DFT results

## Sc5PSe4 (I4/m), substitutional Br on the Se site (Br_Se), 1 out of 12
r²SCAN results
a: 8.656 Å
cell parameter along the c axis: 5.419 Å
mean distance between the dopant and its 6 nearest neighbours: 2.914 Å
relative change in volume per atom: 0.696 %